With CCSD(T) with measured sublimation enthalpies and rev-vdW-DF2's formation energy of the solid, we obtain for the reaction Ta((CH3)3CN)(N(CH3)2)3(g) + 3 [Al(CH3)2Cl]2(g) → Al3Ta(s) + 3 Al(CH3)Cl2(g) + CH3C(CH2)CH3(g) + 3 CH3NCH2(g) + 5/4 C2H4(g) + HCN(g) + 3/2 H2(g) + 11/2 CH4(g) a reaction enthalpy at 298 K of 7.77 eV.
With r2SCAN+rVV10, we obtain for La/Gd co-doped Hf₀.₅Zr₀.₅O₂ (6.25/6.25 cat.%, antipolar o-phase, Pbca) with 3.12% of its O sites vacant for charge balance (no applied stress, one SQS realization with cell contents Hf₁₄Zr₁₄La₂Gd₂O₆₂) an effective coordination number of Gd of 6.9, a mean bond distance of Gd to its bonded neighbours of 2.320 Å, an effective coordination number of O of 3.3 and a mean bond distance of O to its bonded neighbours of 2.148 Å.
With HSE06, we obtain for a missing aluminum atom near the interface of Al₀.₂₅Ga₀.₇₅N coherently grown on GaN(0001) (depth 4.2 Å in Al₀.₂₅Ga₀.₇₅N from interface 1, GaN Ga-face (0001) contacting Al₀.₂₅Ga₀.₇₅N, bonded to 4 N) (remark: one site in one model; the defect moves or rebonds away from this site; this method missed its lab check) an ε(+4/+3) − E_VBM, GaN of 0.09 eV, an energy from the +4/+3 defect transition level up to the GaN CBM of 3.12 eV, an ε(+4/+3) − E_VBM, Al₀.₂₅Ga₀.₇₅N of 0.27 eV, an energy from the +4/+3 defect transition level up to the Al₀.₂₅Ga₀.₇₅N CBM of 3.45 eV, an ε(+3/+2) − E_VBM, GaN of 0.90 eV and an energy from the +3/+2 defect transition level up to the GaN CBM of 2.31 eV.
With rev-vdW-DF2, we obtain for the reaction Si3H8* → SiH3SiH2SiH2* + H* on Si-terminated MnP-type RhSi(011) (axes b < a < c) precovered with 8.8 Cl per nm² (1.58 nm² cell) (remark: this method missed its lab check on clean surfaces' barriers; the barrier may be too low, as DFT didn't follow the whole path; the clean surface was searched harder than the layer) a ΔΔE_TS (covered − clean, each vs. gas phase) of 0.45 eV.
Calculations on an O atom (bonded to 2 Ga and 1 Zn at 1.85 to 1.96 Å) in amorphous In-Ga-Zn oxide (In:Ga:Zn = 1:2:1) (defect-free, quenched sample 8) with LAK on r2SCAN geometries (remark: such values missed their lab check; a learned potential made the glass) yield a C_Q (e²qQ/h) of ¹⁷O of 5.20 MHz.
Calculations on AbC BaC-stacked SnSSe on PtSe₂, with SnSSe ordered Se-Sn-S from the bottom (anion positions in capital letters, lowest plane first, strained to remove the lattice mismatch) with optB86b-vdW (remark: not checked against measurements) yield a VBM relative to the vacuum level above of -6.061 eV and a CBM vs. vacuum (top surface) of -5.548 eV.
With HSE06, we obtain for Si on C's site next to interstitial O in 4H-SiC (P63mc) (on the hexagonal site of C, net spin 0 μB at charge +2 and 1 μB at charge +1, in a metastable form at charge +1) (remark: one charge is never the lowest (negative U); such energies were too low in their lab check) a classical (Franck-Condon) emission energy for radiative electron capture at charge +2 of 0.59 eV, a vertical photoionisation energy for electron release from charge state +1 of 2.71 eV, a vertical luminescence energy for valence-band hole capture, initial defect charge +1 of 0.43 eV and an optical ionization energy (vertical) for hole detrapping from charge +2 of 2.55 eV.
Calculations on the reaction AlCl3* → AlCl2* + Cl* on Al-terminated γ-TiAl(110) precovered with 6.6 I per nm² (1.37 nm² cell) with RPBE//rev-vdW-DF2 (remark: the surface itself rearranges; the barrier may be far too high, as the path may not begin at the reactant's lowest pose; may include a further rebuilding of the surface) yield an activation energy from the adsorbed reactant of 1.15 eV.
With r²SCAN, we obtain for the H-Li pair (Hᵢ–Li_Ga) in beta-gallium oxide (charge 0, at a 4-fold site of Ga, C1 symmetry, local vibrational mode: the highest of 2, mainly a stretch of O-H) (remark: a nearby empty level may soften the modes too much) a ν_anh(0→1) of the uncoupled mode of 3489 cm⁻¹, an anharmonic wavenumber of the first overtone of 6798 cm⁻¹, an anharmonic fundamental frequency with H replaced by D of 2573 cm⁻¹, an anharmonic H/D frequency ratio of 1.356 and a relative frequency shift due to anharmonicity Δν_anh/ν_harm of -4.7 %.
Calculations on diffusion of the pair of substitutional Si and a vacancy on Ni sites along the Σ5 (310)[001] symmetric tilt grain boundary in CsCl-type NiAl with r²SCAN (remark: not checked against measurements; the defect's lowest form includes an antisite, and might come apart) yield a defect segregation energy with respect to bulk NiAl (negative = bound) of -1.55 eV.
With rev-vdW-DF2//r2SCAN+rVV10, we obtain for the etch step (*Si)GeCl3 + Cl(g) → *Si• + GeCl4(g) (Cl• breaking the last Ge-Si back bond, from the Ge side) on Si(111), with one H on each top Si atom (1.15 nm² cell) (remark: r2SCAN+rVV10 missed its lab check on barriers; semilocal DFT tends to lower or remove radicals' barriers; without the halogen atom's spin-orbit coupling) a relative energy of the transition state, with the separated reactants as zero of -0.27 eV.
Calculations on an ordered monolayer of the sulfonic acid C4H10O3S (R-SO3H → RSO3* + H*, R = butyl, H* on a surface anion) on bare rutile TiO2(110) (5.23 molecules per nm², 2 per cell) with BEEF-vdW on rev-vdW-DF2 geometries (remark: this kind of calculation missed its lab check; sensitive to the slab's thickness; such changes were mostly too negative; not every molecule is bonded to the surface; protons moved, so the layer isn't quite the equation's product) yield a change in work function after coating, taken as the vacuum-level step with band bending neglected of -1.20 eV.
With r2SCAN with semicore states, we obtain for a Ga atom (bonded to 4 O at 1.81 to 1.88 Å) in amorphous In-Ga mixed oxide with a molar In-to-Ga ratio of 1:2 (pristine, quenched model 3) (remark: such values missed their lab check; a learned potential made the glass) a ⁷¹Ga quadrupolar coupling constant C_Q of 12.0 MHz.
Calculations on Zr at the Σ13 (510)[001] symmetric tilt grain boundary in bcc Mo (1 solute atom per 0.76 nm²) with r²SCAN (remark: only its sign was checked against measurements) yield a change in ideal work of separation per segregant atom, Rice-Wang thermodynamic model, segregant at its most favourable site on either fracture surface (negative if embrittling) of -0.06 eV and a change in work of separation per unit area (solute at its most stable site on either fracture surface) of -0.01 J/m².
With HSE06, we obtain for the Mg-Ge pair (Mg_Al–Ge_Al) in corundum (alumina) (charge -1, spin 1/2, about C3 symmetry, nucleus: O with 2 Al at 1.83 to 1.84 Å, 1 Ge at 2.02 Å and 1 Mg at 2.11 Å, 2.02 Å from the atom with the most spin, mean of 3 alike) (remark: this charge is never the stable one) a ¹⁷O principal hyperfine coupling constant (smallest in magnitude) of -45.5 MHz, a ¹⁷O principal hyperfine coupling constant (middle by magnitude) of -45.6 MHz, a ¹⁷O A-tensor eigenvalue of largest magnitude of -75.0 MHz and a core contribution to the ¹⁷O Fermi contact term of 7.05 MHz.
With PBEsol on rescaled r2SCAN geometries, we obtain for (111) cleavage through a layer of interstitial N in iridium (Fm3̄m, #225) (3.91 N atoms/nm² (1 per 4 primitive surface cells), charge-neutral supercell, cleaved between atomic layers 2.22 Å apart) (remark: not checked against measurements) a change in relaxed ideal work of fracture per N atom (energy at the new surface minus that in the bulk, negative if embrittling) of -3.09 eV, a relaxed (W_sep − W_sep,pure)/W_sep,pure of -36.6 % and a Griffith work of fracture after relaxation (both fracture surfaces together) of 3.38 J/m².
With DD-PBE0 on HSE06 geometries, we obtain for Al on C's site next to Be on C's site in C (Fd-3m) (charge 0, spin 1/2, about Cs symmetry, nucleus: C with 4 C at 1.50 to 1.55 Å, 1.5 Å from the atom with the most spin) an isotropic ¹³C hyperfine coupling constant of -11.7 MHz, an anisotropic ¹³C HFC A_aniso (A∥ = A_iso + 2A_aniso) of 1.45 MHz and an integrated spin magnetization in the atom's Voronoi volume of 0.002 electrons.
With GGA-PBEsol, we obtain for the band of the twist of CH2 bonded to two C (mixed with the rock of CH3 bonded to C; bend of CH bonded to two C and Ru; one mode per cell) at the reacting site before the step O-H* + O-Ru(EtCp)* → (O)2Ru* + EtCpH (earlier: Ru(EtCp)(dmpd) binds at O-H and loses dmpd as Hdmpd; dmpd = 2,4-dimethylpentadienyl) on amorphous SiO2 with 4.1 OH per nm² (1.5 nm² cell) (remark: such values missed their lab check in r2SCAN+rVV10; one small patch, and a learned potential made the glass) a harmonic vibrational frequency of 1233 cm⁻¹.
With optB88-vdW//rev-vdW-DF2, we obtain for the reaction Ni(dmap)* → Ni* + dmap* on Ni/Si-terminated NiSi(111) precovered with 10.4 O per nm² (1.16 nm² cell, dmap: 1-dimethylamino-2-propoxide) (remark: the same calculation in rev-vdW-DF2 missed its lab check on clean surfaces' barriers; the surface itself rearranges; the layer rearranges into a lower form than its reference; an adsorbed atom has sunk below the surface; the layer has a lower arrangement that the search missed; the search may have missed a lower arrangement of the layer; may include a further rebuilding of the surface; only an estimate, as no saddle converged) a reverse barrier height, E_b,rev, from products at infinite separation on the surface of 1.17 eV.
With LAK on r2SCAN geometries, we obtain for a Ga atom (neighbours O at 1.84, 1.90, 1.93 and 1.98 Å; H at 1.89 Å; nearest metal Zn at 2.89 Å; 1.89 Å from the defect) at an O vacancy holding one H (charge 0; as H on metal; the missing O was bonded to 2 In and 1 Ga; nearest metals Ga at 1.6 Å, In at 1.7 Å, Ga at 3.3 Å, In at 3.4 Å and Zn at 3.5 Å) in amorphous In-Ga-Zn-O (In:Ga:Zn = 2:1:2) (remark: not checked against measurements; a learned potential made the glass; it may ionize in a larger cell; the isotropic part lacks core polarization; this form is never the stable one in HSE06) an A_iso(⁶⁹Ga) of 40.6 MHz, a ⁶⁹Ga hyperfine tensor eigenvalue closest to zero of 33.9 MHz, a ⁶⁹Ga hyperfine principal value (intermediate in magnitude) of 35.1 MHz and a ⁶⁹Ga HFC tensor principal value of greatest magnitude of 52.8 MHz.
With r²SCAN, we obtain for migration of the N interstitial in titanium disilicide (Cmcm, #63) (at the highest-energy saddle point for 3D diffusion, N coordinated by 2 Si) (remark: rough, from a coarse k-mesh) a defect relaxation volume of 11.1 Å^3.
With r2SCAN on HSE06 geometries, we obtain for Os on Ga's site in zinc-blende GaP (F-43m) (charge 0, spin 1/2, about C3v symmetry, nucleus: P with 1 Os at 2.30 Å and 3 Ga at 2.37 Å, 2.3 Å from the atom with the most spin) an integrated spin magnetization in the atom's Voronoi volume of 0.113 electrons.
With HSE06, we obtain for an adatom of Ni on free-standing monolayer WSe2 (2H) under 4% biaxial tension (remark: the same atoms are lower as another defect; such values missed their lab check) a (+1/0) defect level above the top of the valence band of 0.68 eV, a (+1/0) defect level below the bottom of the conduction band of 0.81 eV and a (+1/0) charge transition level relative to the vacuum level of -4.91 eV.
With RPBE on r2SCAN geometries, we obtain for one impact of a neutral 25 eV Cl atom on reconstructed, unterminated β-Si₃N₄(0001) slab (incidence along the surface normal, lateral distance 1.78 Å to the N atom 0.8 Å below the top and 0.46 Å to the Si atom 1.9 Å below the top, slab temperature 0 K, at peak projectile force) (remark: not checked against measurements; one trajectory, not a mean) a potential energy change ΔE_pot from the resting slab and far-off projectile of 14.37 eV.
With LAK on r2SCAN geometries, we obtain for a Zn atom (neighbours O at 1.88, 1.89 and 1.90 Å; nearest metal Zn at 2.74 Å; 2.22 Å from the defect) at an O vacancy (charge +2; the missing O was bonded to 1 In and 3 Zn; nearest metals Zn at 2.2 Å, Zn at 2.2 Å, In at 2.6 Å, Zn at 2.6 Å and Zn at 3.5 Å) in amorphous In-Zn mixed oxide with a molar In-to-Zn ratio of 1:3 (remark: such values missed their lab check; a learned potential made the glass) a ⁶⁷Zn quadrupole coupling C_Q (eQV_zz/h) of 55.0 MHz and an electric-field-gradient (EFG) asymmetry η of 0.11.
With r²SCAN, we obtain for a Ga atom (bonded to 4 O; 2.83 Å from the defect) at interstitial H (charge +1; as a hydroxyl; nearest metals Zn at 2.4 Å, Ga at 2.4 Å, Zn at 2.6 Å, In at 2.7 Å and Ga at 2.8 Å) in amorphous In-Ga-Zn-O (In:Ga:Zn = 1:1:4) (remark: not checked against measurements; a learned potential made the glass; includes a lasting rearrangement of the glass; without the cell's charged background, about 0.2 eV higher per unit of positive charge; with the core hole its sign may differ) a Ga 1s binding energy shift without final-state effects, relative to the Ga average in the defect-free film of 0.16 eV and an initial-state gallium 1s core-electron binding energy minus that of the same atom without the defect of 0.29 eV.
Calculations on MoSe₂ (2H polytype, P63/mmc) containing 6.7×10²⁰ I atoms per cm³ on 2.08% of its Se lattice sites (bulk layered material, ordered neutral dopants, lattice constants fixed at pristine r2SCAN+rVV10 values, SOC neglected) with r2SCAN on r2SCAN+rVV10 geometries (remark: not checked against measurements) yield an I character of the CBM of 2.6 % and a CB edge exchange splitting (minority spin minus majority spin) of 0.008 eV.
Calculations on N incorporated on the O sublattice in ordered Hf₀.₅Zr₀.₅O₂ (Pc, #7) (O position, neighbour shell 2 Hf + 2 Zr averaging 2.19 Å, spin moment 0 μB at q = +5, 1 μB at q = +4, metastable at q = +5) with HSE06 (remark: it has rearranged away from the named sites; one charge is never the lowest (negative U); an unsure charge correction; a lower structure may be missing; such values missed their lab check) yield a Franck–Condon relaxation energy in charge state +5 after a vertical transition from charge state +4 of 1.21 eV, a S_HR in charge state +5, from the geometry of charge state +4 of 34, an energy of the effective phonon mode at charge +5, 1D configuration coordinate for the +5/+4 transition of 30 meV, a Franck–Condon relaxation energy in charge state +4 after a vertical transition from charge state +5 of 1.46 eV, a S_HR in charge state +4, from the geometry of charge state +5 of 38 and an energy of the effective phonon mode at charge +4, 1D configuration coordinate for the +5/+4 transition of 34 meV.
Calculations on an O atom (bonded to 3 Ga; 3.79 Å from the defect) at an O vacancy holding two H (charge +2; as one H on metal and a hydroxyl; the missing O was bonded to 3 Ga; nearest metals Ga at 1.6 Å, Ga at 2.6 Å, Ga at 3.0 Å, Ga at 3.3 Å and Ga at 3.3 Å) in amorphous Ga-Zn oxide (Ga:Zn = 5:1) with r²SCAN (remark: not checked against measurements; a learned potential made the glass; without the cell's charged background, about 0.2 eV higher per unit of positive charge; with the core hole its sign may differ) yield an O 1s binding energy shift without final-state effects, relative to the O average in the defect-free film of 0.38 eV and an initial-state oxygen 1s core-electron binding energy minus that of the same atom without the defect of 0.46 eV.
Calculations on the H-vacancy pair (Hᵢ–V_Ga) in ZB gallium arsenide (N↑ − N↓ equivalent to 1 μB at q = -1 and 0 μB at q = -2) with r²SCAN (remark: such barriers missed their lab check, and real ones can be far lower) yield a classical electron-capture energy barrier from the crossing of the configuration-coordinate curves, initial charge -1 of 0.42 eV, an activation barrier for capture of an electron at charge -1, Marcus model of 0.81 eV and a Marcus barrier for hole capture in charge state -2 of 0.18 eV.
With LAK on r2SCAN geometries, we obtain for an O atom (neighbours Zn at 1.99 Å (which has 4 O), Zn at 2.01 Å (4 O), In at 2.13 Å (6 O), In at 2.24 Å (5 O); 3.48 Å from the defect) at an O vacancy with one H 2.1 Å away (charge 0; as H on metal; the missing O was bonded to 2 In, 1 Ga and 1 Zn; the metals nearest to the vacant site are In at 1.7 Å, In at 1.8 Å, Ga at 2.5 Å, Zn at 2.6 Å and Zn at 3.2 Å) in amorphous In-Ga-Zn oxide (In:Ga:Zn = 2:1:3) (remark: not checked against measurements; a learned potential made the glass; this form is never the stable one in HSE06) a one-third of the trace of the ¹⁷O hyperfine tensor of -28.8 MHz, a smallest-magnitude ¹⁷O A-tensor principal component of -19.6 MHz, an intermediate-magnitude ¹⁷O A-tensor principal component of -19.8 MHz and a principal ¹⁷O HFCC (largest in magnitude) of -46.9 MHz.
Calculations on an O atom (neighbours Ga at 1.83 Å (which has 5 O), Zn at 2.09 Å (5 O), In at 2.10 Å (6 O)) in amorphous In-Ga-Zn-O (In:Ga:Zn = 2:3:1) (non-defective cell, melt-quench realization 5, spectrum broadened by 1 eV, photon energies calibrated using the experimental ZnO peak) with LAK with a full core hole on r2SCAN geometries (remark: such values missed their lab check; a learned potential made the glass) yield an O K-edge onset energy (σ = 0.25 Mb) of 531.34 eV, an intensity-weighted mean energy of the O K-edge absorption (528–548 eV) of 538.58 eV, an energy of the 1st of 4 peaks in the oxygen K-edge X-ray absorption spectrum of 534.6 eV, an O K-edge absorption peak energy (2nd of 4 peaks) of 540.0 eV, an E_peak (O K-edge absorption, peak 3 of 4) of 541.9 eV and a position of the 4th of 4 absorption peaks at the O K edge of 545.9 eV.